Calculations on the substitutional-interstitial Ta-O pair (Ta on the Al site) in aluminum (Al) (Fm-3m) (supercell of 108 sites, pair distance 3.49 Å, 2 shared host neighbours, O with 4 neighbouring Al) with DFT-r2SCAN yield a minimum O-Al distance of 1.83 Å.